Calculated properties

CoSi<sub>2</sub> (cobalt disilicide) (space group Fm-3m), fluorite structure, [111] tension at a constant hydrostatic pressure of 4 GPa, other stress components relaxed, stress and strain relative to the hydrostatic state by r²SCAN (remark: not checked against measurements; approximate; only a few wavevectors were tested) → Cauchy stress at the first lattice instability (soft-phonon type) 35.4 GPa, relative elongation ΔL/L<sub>0</sub> at the first loss of stability 23.2 %